## Co (P63/mmc), free-standing 1.05 nm diameter [0001] nanowire, 33 atoms per repeat
RPBE on rescaled PBEsol geometries results
remark: this method missed its lab check on elements' work functions
WF: 4.20 eV

## adlayer of atomic Mo on Mo/Si-terminated tetragonal MoSi2(110), surface cell area 1.25 nm²
rev-vdW-DF2 results
remark: at best metastable in rev-vdW-DF2
work function at an adsorbate density of 17.6 nm⁻²: 4.18 eV
q_Bader per adsorbate (average, 17.6 nm⁻²): 0.02 e

## pseudomorphic Cu on W(110), 2 monolayers
r2SCAN+rVV10 results
work function (WF): 4.28 eV
minimum first-layer–substrate W distance: 2.58 Å
net atomic charge from Bader analysis, per first-layer atom: -0.13 e
unsigned Hirshfeld spin moment per atom in the outermost layer: 0.00 μB
top-layer εd relative to EF: -2.26 eV

## platinum (Fm-3m, no. 225), free-standing 0.93 nm diameter [111] nanowire, 31 atoms per period
RPBE on rescaled PBEsol geometries results
remark: this method missed its lab check on elements' work functions
WF: 5.20 eV

## clean TiN(100) surface after uptake of 2.8 Br atoms/nm², 0.71 nm² surface cell
r2SCAN+rVV10 results
φ: 5.30 eV
work function change upon surface modification: 2.50 eV

## pseudomorphic Zr on clean TaC(100), film thickness 1 ML
r2SCAN+rVV10 results
work function (WF): 3.94 eV
minimum first-layer–substrate C distance: 2.21 Å
net atomic charge from Bader analysis, per first-layer atom: 0.55 e
unsigned Hirshfeld spin moment per atom in the outermost layer: 0.74 μB
top-layer εd relative to EF: 1.49 eV

## epitaxial Ta film lattice-matched in plane to single-layer MoS2, 2 ML thick
r2SCAN+rVV10 results
work function (WF): 4.59 eV
minimum first-layer–substrate S distance: 2.49 Å
net atomic charge from Bader analysis, per first-layer atom: 0.65 e
unsigned Hirshfeld spin moment per atom in the outermost layer: 0.49 μB
top-layer εd relative to EF: 1.12 eV

## initially bare RuAl(110), after adsorbing 4.0 O per nm², 1.00 nm² cell
rev-vdW-DF2//r2SCAN+rVV10 results
remark: r2SCAN+rVV10 missed its lab check on level shifts; r2SCAN+rVV10's magnetism here may be an artefact; this coverage is unstable against its neighbours, or a lower structure was missed
φ: 5.37 eV
work function change upon surface modification: 0.44 eV

## niobium arsenide (I4_1md, no. 109), free-standing 1.29 nm diameter [110] nanowire, 36 atoms/cell, cell formula Nb18As18
DFT (r2SCAN) results
remark: this method missed its lab check on elements' work functions; partly reconstructed from the ideal cut
WF: 4.48 eV

## iridium (Fm-3m, no. 225), free-standing 1.78 nm thick (111) film, slab of 8 atomic layers, ordered O adlayer (7.8 atoms/nm²) on the top surface
PBEsol on rescaled r2SCAN geometries results
remark: this method missed its lab check on elements' work functions
work function Φ averaged over both faces: 5.80 eV

## adlayer of hfac on Ru(0001), 1.59 nm² cell, hfac: hexafluoroacetylacetonate
rev-vdW-DF2 results
work function at an adsorbate density of 2.5 nm⁻²: 5.61 eV
q_Bader per adsorbate (average, 2.5 nm⁻²): -1.12 e
work function at an adsorbate density of 3.1 nm⁻²: 5.69 eV
q_Bader per adsorbate (average, 3.1 nm⁻²): -0.88 e

## coherent epitaxial Os film on Zn(0001), film thickness 1 ML
r2SCAN+rVV10 results
work function (WF): 5.69 eV
minimum first-layer–substrate Zn distance: 2.66 Å
net atomic charge from Bader analysis, per first-layer atom: -0.20 e
unsigned Hirshfeld spin moment per atom in the outermost layer: 0.00 μB
top-layer εd relative to EF: -1.79 eV

## pseudomorphic Cu on clean W-terminated WC(0001), 2 ML thick
r2SCAN+rVV10 results
work function (WF): 3.90 eV
minimum first-layer–substrate W distance: 2.65 Å
net atomic charge from Bader analysis, per first-layer atom: -0.19 e
unsigned Hirshfeld spin moment per atom in the outermost layer: 0.00 μB
top-layer εd relative to EF: -2.38 eV

## an adlayer of atomic H on Al/Cu-terminated θ-CuAl2(101), 1.41 nm² cell
rev-vdW-DF2 results
work function at an adsorbate density of 0.7 nm⁻²: 4.59 eV
q_Bader per adsorbate (average, 0.7 nm⁻²): -0.59 e
work function at an adsorbate density of 4.3 nm⁻²: 4.51 eV
q_Bader per adsorbate (average, 4.3 nm⁻²): -0.59 e
work function at an adsorbate density of 6.4 nm⁻²: 4.44 eV
q_Bader per adsorbate (average, 6.4 nm⁻²): -0.59 e

## CH3CH(CH3)O adsorbate layer on the Si termination of TiSi(210) (axis convention b < c < a), surface cell area 0.97 nm²
rev-vdW-DF2 results
work function at an adsorbate density of 1.0 nm⁻²: 4.14 eV
q_Bader per adsorbate (average, 1.0 nm⁻²): -0.50 e
work function at an adsorbate density of 2.1 nm⁻²: 3.87 eV
q_Bader per adsorbate (average, 2.1 nm⁻²): -0.51 e
work function at an adsorbate density of 3.1 nm⁻²: 3.66 eV
q_Bader per adsorbate (average, 3.1 nm⁻²): -0.52 e

## atomic I adlayer on Co/Si-terminated CoSi2(110), surface cell area 1.21 nm²
rev-vdW-DF2 results
work function at an adsorbate density of 0.8 nm⁻²: 5.00 eV
q_Bader per adsorbate (average, 0.8 nm⁻²): -0.28 e
work function at an adsorbate density of 1.6 nm⁻²: 4.90 eV
q_Bader per adsorbate (average, 1.6 nm⁻²): -0.28 e
work function at an adsorbate density of 2.5 nm⁻²: 4.82 eV
q_Bader per adsorbate (average, 2.5 nm⁻²): -0.27 e

## an adlayer of SiH on Si-terminated TaSi2(10-12), 1.53 nm² cell
rev-vdW-DF2 results
work function at an adsorbate density of 5.9 nm⁻²: 4.56 eV
q_Bader per adsorbate (average, 5.9 nm⁻²): -0.16 e
work function at an adsorbate density of 9.8 nm⁻²: 4.33 eV
q_Bader per adsorbate (average, 9.8 nm⁻²): -0.12 e

## an adlayer of CH2CHCH2 on Si-terminated PtSi(011) (axes b < a < c), 1.58 nm² cell
rev-vdW-DF2 results
remark: the surface itself rearranges
work function at an adsorbate density of 7.6 nm⁻²: 4.17 eV
q_Bader per adsorbate (average, 7.6 nm⁻²): -0.50 e

## pristine Mo(110), inhibitor layer of benzoic acid (bound by PhCOOH → C7H5O2* + ½ H2), 1.54 nm² supercell, coverage of 0.7 molecules/nm²
r2SCAN+rVV10 results
E_vac − EF: 4.44 eV

## coherent epitaxial Al film on Os(0001), 2 ML thick
r2SCAN+rVV10 results
work function (WF): 3.76 eV
minimum first-layer–substrate Os distance: 2.62 Å
net atomic charge from Bader analysis, per first-layer atom: 1.30 e
unsigned Hirshfeld spin moment per atom in the outermost layer: 0.00 μB

## an adlayer of CH3C on Ni/Si-terminated NiSi(111), 1.16 nm² cell
rev-vdW-DF2 results
remark: the surface itself rearranges
work function at an adsorbate density of 6.9 nm⁻²: 3.80 eV
q_Bader per adsorbate (average, 6.9 nm⁻²): -1.63 e
work function at an adsorbate density of 8.6 nm⁻²: 3.69 eV
q_Bader per adsorbate (average, 8.6 nm⁻²): -1.65 e
work function at an adsorbate density of 9.5 nm⁻²: 3.69 eV
q_Bader per adsorbate (average, 9.5 nm⁻²): -1.63 e

## initially clean Al(100) after adsorption of 12.6 H atoms per nm², 1.27 nm² surface cell
r2SCAN+rVV10 results
remark: this method missed its lab check on level shifts
φ: 4.25 eV
work function change upon surface modification: -0.17 eV

## an adlayer of CH on Si-terminated MnP-type RhSi(011) (axes b < a < c), 1.58 nm² cell
rev-vdW-DF2 results
remark: the surface itself rearranges
work function at an adsorbate density of 2.5 nm⁻²: 4.53 eV
q_Bader per adsorbate (average, 2.5 nm⁻²): -1.28 e
work function at an adsorbate density of 5.1 nm⁻²: 4.44 eV
q_Bader per adsorbate (average, 5.1 nm⁻²): -1.30 e
work function at an adsorbate density of 7.6 nm⁻²: 4.51 eV
q_Bader per adsorbate (average, 7.6 nm⁻²): -1.31 e

## single Ir atom on free-standing graphene with a single C vacancy (biaxial tension, 4%), adsorption minimum, periodically repeated 71-atom sheet
r2SCAN+rVV10 results
E_vac − EF on the atom's side: 4.36 eV